DFT results

Q: What does PET-MAD-S 1.6 (machine-learned potential) give for Ga3Al2AsNP3 (space group C2221) (+0.5% biaxial strain in the (001) plane)?
A: The volume is 18.5 Å³/atom.

Task: estimate the DFT-r2SCAN result for BaCa3O4 (space group Cmmm) (at 6 GPa).
Answer: volume 14.9 Å³/atom

Task: estimate the DFT-PBEsol result for Ba2PH (space group P4/nmm).
Answer: volume 26.3 Å³/atom

Q: What does MACE-MPA-0 (machine-learned potential) give for Hg6SSeTe4 (space group P3m1, no. 156)?
A: The volume is 34.4 Å³/atom.